With DFT-r2SCAN, we obtain for Pt₉CoTi₂ (space group P4/mmm) a density of states at the Fermi energy of 0.57 per eV per atom.

Calculations on Al₄Zn₃AuLa₂ (space group P-4m2) with DFT-r2SCAN yield a density of states at the Fermi energy of 0.33 per eV per atom.

Calculations on Mn₃V₁₇Si₁₂ (space group Amm2) with DFT-r2SCAN yield a density of states at the Fermi energy of 0.55 per eV per atom.

With DFT-r2SCAN, we obtain for NbScGe (space group I4/mmm) a density of states at the Fermi energy of 0.74 per eV per atom.

With DFT-r2SCAN, we obtain for PbCuDy (space group P6₃mc) a density of states at the Fermi energy of 0.12 per eV per atom.

Calculations on NiMgGe (space group Pnma) with DFT-r2SCAN yield a density of states at the Fermi energy of 0.39 per eV per atom.

With r2SCAN+rVV10, we obtain for Bi₂Te (space group I4₁/amd) a density of states at the Fermi energy of 0.29 per eV per atom.

Calculations on La6RhIrPt2 (space group R3) with DFT-r2SCAN yield a density of states at the Fermi energy of 0.73 per eV per atom.

Calculations on PtPd₆Fe₂ (space group P2₁/c) with DFT-r2SCAN yield a density of states at the Fermi energy of 0.56 per eV per atom.

With DFT-r2SCAN, we obtain for Nb₃P₂ (space group Pnma) a density of states at the Fermi energy of 0.52 per eV per atom.

With r2SCAN+rVV10, we obtain for HgCsPo (space group Immm) a density of states at the Fermi energy of 0.018 per eV per atom.

With DFT-r2SCAN, we obtain for In₃Cu₂PdSc₃ (space group P-62m) a density of states at the Fermi energy of 0.49 per eV per atom.

With DFT-r2SCAN, we obtain for GaNb₅P₂ (space group I4/mcm) a density of states at the Fermi energy of 0.49 per eV per atom.

Calculations on NaAm5Se8 (space group I-4) with r2SCAN+rVV10 yield a density of states at the Fermi energy of 0.94 per eV per atom.

With DFT-r2SCAN, we obtain for Fe₃Sm₂Si₅ (space group P4/mnc) a density of states at the Fermi energy of 0.22 per eV per atom.

Calculations on ZnIr₉Ti₂ (space group P4/mmm) with DFT-r2SCAN yield a density of states at the Fermi energy of 0.97 per eV per atom.

Calculations on full-Heusler SnPt₂Sc with DFT-r2SCAN yield a density of states at the Fermi energy of 0.47 per eV per atom.

With r2SCAN+U, we obtain for Fe₂Mn₆Ca₇SrO₂₄ (space group Amm2) a density of states at the Fermi energy of 0.060 per eV per atom.

With r2SCAN+rVV10, we obtain for RuSrSb₂ (space group P4/nmm) a density of states at the Fermi energy of 0.39 per eV per atom.

With r2SCAN+rVV10, we obtain for SnBa₂As₂ (space group P4/mbm) a density of states at the Fermi energy of 0.49 per eV per atom.

With r2SCAN+rVV10, we obtain for VSiTe (space group P4/nmm) a density of states at the Fermi energy of 0.63 per eV per atom.

With DFT-r2SCAN, we obtain for Ir₂La₃Ge₄ (space group C2/m) a density of states at the Fermi energy of 0.40 per eV per atom.

Calculations on HfRhAu2 (space group Pmmn) with DFT-r2SCAN yield a density of states at the Fermi energy of 0.46 per eV per atom.

Calculations on Rh₃Ni₂Fe₃ (space group Immm) with DFT-r2SCAN yield a density of states at the Fermi energy of 0.40 per eV per atom.

With r2SCAN+rVV10, we obtain for Ta₄AgS₈ (space group Pm) a density of states at the Fermi energy of 0.37 per eV per atom.

With DFT-r2SCAN, we obtain for In₇Ag₅Ca (space group Imm2) a density of states at the Fermi energy of 0.29 per eV per atom.

Calculations on PtAuBi (space group F-43m) with DFT-r2SCAN yield a density of states at the Fermi energy of 0.38 per eV per atom.

With DFT-r2SCAN, we obtain for Ti2RhAu (space group P4/mmm) a density of states at the Fermi energy of 0.69 per eV per atom.

Calculations on Al₅Ag₅Ba₂ (space group Pmmm) with DFT-r2SCAN yield a density of states at the Fermi energy of 0.41 per eV per atom.

With DFT-r2SCAN, we obtain for CoNb₂B₂ (space group P4/mbm) a density of states at the Fermi energy of 0.31 per eV per atom.

With DFT-r2SCAN, we obtain for Hf2Pd6Au (space group C2/m) a density of states at the Fermi energy of 0.61 per eV per atom.

With DFT-r2SCAN, we obtain for SnCu₃Se₃S (space group Cm) a density of states at the Fermi energy of 0.48 per eV per atom.